DFT results

Calculations on TiS2 in #136 (at 4 GPa) with PBEsol yield a density of states within about 0.2 eV of the Fermi level of 0.148 states/eV per atom.

Calculations on PbSnSr2Si in #6 (on the lattice of Sr2SnSiGe) with HSE06 yield a density of states within about 0.2 eV of the Fermi level of 0.265 states/eV per atom.